First-principles data

| Crystal | Space group | Case | Method | Remark | Result |
|---|---|---|---|---|---|
| CuGa2Te4 | Ama2 | - | r2SCAN+rVV10 | - | N(E) within ~0.4 eV of EF 0.351 states/eV per atom; energy relative to the ordered I-42m structure 0.084 meV atom⁻¹ |
| Cd2SrAs2 | No. 164 | uniaxially strained by +0.8% along [0001] | SevenNet-0 (machine-learned potential) | - | elastic strain energy 0.230 meV atom⁻¹; uniaxial stress (+ tensile, − compressive) 0.345 GPa |
| Ni3Mo | No. 223 | - | PET-OMat-S (machine-learned potential) | without LO-TO splitting | highest phonon wavenumber at q = 0 (without LO–TO splitting) 391 cm-1 |
| CuPd3Mg4 | No. 63 | - | PET-MAD-S 1.6 (machine-learned potential) | - | cell volume per atom 15.6 Å^3/atom |
| Ag3Ni12Fe | No. 123 | - | HSE12s | - | theoretical band-gap energy 0.00 eV |
| Pd4Lu | No. 87 | - | DFT (PBEsol) | - | enthalpy of formation -0.65 eV/atom |
| C16H10ZnN4O2 | P-1 | at 6 GPa | optB88-vdW | - | theoretical smallest direct gap 2.220 eV |
| CdZn4O5 | I4/mmm | +1% biaxial strain in the (001) plane | DFT-LDA | doubtful: the gap is so narrow that the bands may be crossed or inverted | theoretical smallest direct gap 1.503 eV |